| Compound | Space group | System | Method | Result |
|---|---|---|---|---|
| Y3AgIn5 | P31m | - | TM | density of states within about 0.4 eV of the Fermi energy 0.451 states/eV per atom |
| Ca5Ge3O | Fmmm | - | HSEsol | density of states within about 0.4 eV of the Fermi energy 0.430 states/eV per atom |
| fcc Rh | - | substitutional molybdenum dopant, on 1 of 27 sublattice sites | vdW-DF-C09 | density of states within about 0.4 eV of the Fermi energy 1.264 states/eV per atom |
| RuI3 | P-31m | tin-for-ruthenium substitution, on 1 of 6 sublattice sites | DFT (PBEsol) | density of states within about 0.4 eV of the Fermi energy 0.960 states/eV per atom; total magnetic moment per cell 0.000 Bohr magnetons; highest spin magnetic moment among all atomic sites 0.000 Bohr magnetons |
| Y8IrZn2 | P-1 | - | BEEF-vdW | density of states within about 0.4 eV of the Fermi energy 0.917 states/eV per atom |
| LaCu2Zn2 | I4/mmm | platinum-for-copper substitution, on 1 of 10 sublattice sites | optB88-vdW | density of states within about 0.4 eV of the Fermi energy 0.607 states/eV per atom |
| PdSe2 | Pa-3 | - | BEEF-vdW | density of states within about 0.4 eV of the Fermi energy 0.593 states/eV per atom |
| V2MoB6 | P6/mmm | W substituting for V, 1 in 6 | HSE06 hybrid DFT | density of states within about 0.4 eV of the Fermi energy 0.312 states/eV per atom |